DFT results

HISS + transition-state theory with r²SCAN prefactors gives an O vacancy holding one H in amorphous In-Ga-Zn oxide (In:Ga:Zn = 4:1:1) (mean over sites) (remark: a learned potential made the glass; not checked against measurements; in r2SCAN it would probably ionise first at some sites) a log10 of the lowest-barrier hop's rate per second (charge +1, H moves among the metals, at 100 °C) of -9.4, a log10 of the lowest-barrier hop's rate per second (charge +1, H moves among the metals, at 250 °C) of -2.8 and a log10 of the lowest-barrier hop's rate per second (charge +1, H moves among the metals, at 400 °C) of 0.8.

r²SCAN+rVV10 predicts that the reaction Ca(acac)2* → Ca vacancy + Ca(acac)2(g) at a top Ca atom (originally bonded to 7 F) on CaF2(111) (1.52 nm² cell) (remark: not checked against measurements; crowded by its periodic images) has a desorption energy of the etch product of 4.53 eV.

PBEsol on r²SCAN+rVV10 geometries gives a t-HfO$_2$ (100) slab in vacuum (P42/nmc, 8 cation layers) (indexed on a 3.6 × 3.6 × 5.2 Å cell, 1×2 cell, bare) (remark: not checked against measurements) an energy of the crystal that it was cut from relative to the bulk monoclinic (P21/c) phase of 134.8 meV per cation.

r²SCAN+rVV10 predicts that strontium-doped Hf$_{0.5}$Zr$_{0.5}$O$_2$ in the polar Pca2_1 phase, Sr on 3.12% of cation sites with compensating V_O on 1.56% of O sites (stress-free, one quasi-random Zr16Hf15SrO63 cell, uniform polarization reversal with the polar and spacer layers swapping roles) (remark: this method missed its lab check; real films switch at far lower fields) has an intrinsic coercive field from the path's steepest slope (forward) of 11.0 MV/cm and an intrinsic coercive field from the path's steepest slope (backward) of 10.3 MV/cm.

a collision-limit estimate on r²SCAN-D4//PBE0-D3(BJ) with Lindemann falloff gives the gas-phase reaction Mo((CH3)3CN)2Cl2 → Mo((CH3)3CN)Cl2 + (CH3)3CN (remark: not checked against measurements; a species has a lower, rearranged form) a log10 of an upper bound on the rate constant in s⁻¹ (300 °C, in 100 Pa of N2) of -18.0.

r²SCAN+rVV10 predicts that the reaction O-H* + Hf(NMe2)4 → O-Hf(NMe2)3* + HNMe2 (Hf(NMe2)4 = tetrakis(dimethylamido)hafnium) at a full inhibitor layer of aniline (bound by aniline + OH* → C6H6N* + H2O; 2.7 per nm²), less one molecule per cell, on amorphous TiO$_2$ with 4.1×10¹⁴ OH/cm² (1.46 nm² cell) (remark: not checked against measurements; one patch of a glass that a learned potential made; the separated products may be too high) has a reaction energy (from the separated reactants to the separated products) of -1.90 eV.

r²SCAN gives a Zn atom (bonded to 4 O; 3.72 Å from the defect) at interstitial H (charge -1; as a hydroxyl; nearest metals Zn at 2.4 Å, Zn at 2.4 Å, Zn at 2.6 Å, Zn at 2.6 Å and Zn at 2.7 Å) in amorphous Ga-Zn oxide (Ga:Zn = 1:5) (remark: not checked against measurements; a learned potential made the glass; metals trap two of the electrons, and in HSE06 such forms are almost never as stable as charge +1; includes a lasting rearrangement of the glass; without the cell's charged background, about 0.2 eV higher per unit of positive charge; with the core hole its sign may differ) an initial-state Zn 1s binding-energy shift (relative to its element's mean in the defect-free film) of -0.27 eV and an initial-state Zn 1s binding-energy shift (relative to the same atom without the defect) of 0.02 eV.

r²SCAN predicts that a-InZnO_x (In:Zn = 1:1) (remark: a learned potential made the glass; sensitive to soft modes) has an ionic part of the static dielectric constant of 10.6.

r²SCAN+rVV10 on rescaled r²SCAN geometries predicts that H$_\text{i}$ diffusion in AlOs [Pm$\bar{3}$m] (remark: not checked against measurements) has a migration barrier for diffusion in three dimensions (without zero-point energy) of 0.24 eV and a migration barrier for diffusion in three dimensions (with zero-point energy from r2SCAN) of 0.19 eV.

HSE06-D3(BJ)//r²SCAN+rVV10 predicts that the reaction O-Si(nPr)(OMe)2* + H2O → O-Si(nPr)(OH)(OMe)* + MeOH (co-reactant's ligand exchange; following O-H* + Si(nPr)(OMe)3 → O-Si(nPr)(OMe)2* + MeOH; the grafted Si is bonded to one O of the surface) on a-SiO$_2$ surface, OH coverage 4.1 nm⁻² (1.45 nm² cell) (remark: r2SCAN+rVV10 missed its lab check on barriers; one patch of a glass that a learned potential made) has an activation barrier (from the adsorbed state) of 1.04 eV, a transition-state energy (relative to the separated reactants) of 0.70 eV, a reverse barrier (from the adsorbed products) of 0.89 eV and an overall barrier (largest rise from any state to a later one, desorption included) of 1.04 eV.

PBE0-D3(BJ) gives the gas-phase reaction InMe2(SMe) → InMe2 + SMe (remark: not checked against measurements) a bond dissociation enthalpy at 298 K of 297.9 kJ/mol and a reaction entropy at 298 K and 1 bar of 157 J/(mol K).

HSE predicts that a Cu interstitial (Cu$_\text{i}$) in zinc-blende GeSi [F$\bar{4}$3m] (remark: a lower state may be missing; a less sure level; may be too deep; less sure for a partly filled d or f shell; this method missed its lab check) has a transition level above valence band (+1/0) of 0.91 eV and a transition level below conduction band (+1/0) of 0.18 eV.